LDA predicts that (2/3 CH$_{3}$ + 1/3 SiH$_{3}$)/Si(111) (ε = −3%) (remark: counted from the hydrogen-terminated face) has an additional surface stress of -0.441 N/m.